At the HSE level, Cs3KBi2O5 (cesium potassium bismuth oxide) [No. 8] shows a computed VBM–CBM gap of 3.82 eV.

According to HSE, CsTlZrF6 (cesium thallium zirconium fluoride) [No. 149] has a computed VBM–CBM gap of 6.26 eV.

According to r²SCAN, VMnIr2 [P4/mmm] has a computed VBM–CBM gap of 0.00 eV.

According to HSE, Sn2Cs2Se2S [No. 12] has a computed VBM–CBM gap of 0.86 eV.